We ran r²SCAN+rVV10 on a-Hf20.8Ta8Zr3.2O68 (remark: a learned potential made the glass) and found that its optical relative permittivity ε_opt is 4.49 and its εs is 20.9.
When amorphous Hf59La36Mg5 oxide is calculated with r²SCAN with HSE06's shift (remark: a learned potential made the glass), the theoretical E_Tauc is 5.512 eV and the refractive index at 633 nm is 2.052.
We ran r2SCAN meta-GGA on Mg(i) in a-SiN1.333 (site-averaged, EF at VBM, referenced to hcp Mg) (remark: the same calculation in HSE06 failed its lab check in oxides; a learned potential made the glass) and found that its formation energy in charge state +2 is -2.18 eV, its formation energy in charge state +1 is -0.62 eV and its formation energy in charge state 0 is 1.24 eV.
When amorphous germanium-arsenic-selenium (34 at.% Ge, 21 at.% As and 45 at.% Se) is calculated with r²SCAN+rVV10 (remark: a learned potential made the glass; its conductivities tend to be high), the Cahill-Pohl minimum thermal conductivity at 300 K is 0.32 W/mK, the Cahill-Pohl minimum thermal conductivity at high temperature is 0.32 W/mK, the longitudinal speed of sound is 2.55 km s⁻¹ and the transverse elastic wave velocity is 1.40 km s⁻¹.